NpAl3 (space group Pm-3m) by DFT (r2SCAN) -> r.m.s. velocity on the Fermi surface 4.49 10⁵ m/s, plasma frequency along the a axis 3.63 eV, ωp,b 3.63 eV, ħω_p,c 3.63 eV
Cs2LiSbCl6 (space group Fm-3m) by r2SCAN+rVV10 -> heat of formation -1.86 eV per atom
Fe2Pt (space group Cmmm) by DFT (r2SCAN) -> net spin moment 2.15 μB/atom
CuZn22GaMo8N32 (space group Cm) by r2SCANh -> heat of formation -0.34 eV per atom